Simulation summary

- trivalent silicon defect bonded to three oxygen atoms near the SiO2/Si(001) interface in model 3, 3.6 Å into the amorphous SiO2 from interface 2, total charge +1, reaction: Si-H + H on an anion → bare Si + H2: r2SCAN (remark: one path at one site in one model; only H's modes are counted; the same calculation in HSE06 missed its lab check) ZPE correction to E_a,fwd with ordinary hydrogen (protium) -0.149 eV, ZPE correction to the forward barrier (D) -0.106 eV, ΔE_ZPE,rev (H) 0.009 eV, ZPE correction to the reverse activation energy (D) 0.007 eV, ΔZPE of reaction for H -0.159 eV, reaction-energy shift from zero-point motion for ²H -0.112 eV